[r2SCAN meta-GGA] tetragonal BaCaAu2In (#119): elastic constant (C11) = 63.9 GPa, elastic constant (C12) = 45.5 GPa, elastic constant (C13) = 37.1 GPa, elastic constant (C33) = 73.2 GPa, elastic constant (C44) = 14.9 GPa, elastic constant (C66) = 24.1 GPa
[r2SCAN meta-GGA] orthorhombic Lu2Ir3Si5 (#72): elastic constant (C11) = 287 GPa, elastic constant (C12) = 156 GPa, elastic constant (C13) = 120 GPa, elastic constant (C22) = 277 GPa, elastic constant (C23) = 136 GPa, elastic constant (C33) = 252 GPa
[r2SCAN meta-GGA] monoclinic GaAl2CrS6 (#15): elastic constant (C44) = 56.8 GPa, elastic constant (C55) = 46.0 GPa, elastic constant (C66) = 34.4 GPa, elastic constant (C15) = 4.6 GPa, elastic constant (C25) = 13.4 GPa, elastic constant (C35) = -14.4 GPa
[r2SCAN+rVV10] monoclinic C12H8MoN2O4Zn (#11) (remark: elastically unstable): elastic constant (C11) = 47.1 GPa, elastic constant (C12) = 8.2 GPa, elastic constant (C13) = 20.9 GPa, elastic constant (C22) = 42.6 GPa, elastic constant (C23) = 8.0 GPa, elastic constant (C33) = 34.6 GPa